DFT results

compound; space group; functional; E_hull [meV atom⁻¹]; atomization energy per atom [eV atom⁻¹]; crystallographic density D_x [g/cm^3]; formation energy per atom including spin-orbit coupling [eV atom⁻¹]
vacancy-ordered double perovskite Cl6HfRb2; Fm-3m, cubic; r²SCAN+rVV10; 0.0; 4.16; 3.71; -2.361